Computed values

Compound, Symmetry, Method, Remark, "E_mix (ref. InGa4BP6 and InAl4BP6, both Cm) [meV/atom]"
InAlGa3BP6, Cm, r2SCAN-L, doubtful: it includes the strain energy of another functional's geometry, -0.846
InAl2Ga2BP6, "Cm, monoclinic", r2SCAN-L, doubtful: it includes the strain energy of another functional's geometry, -0.095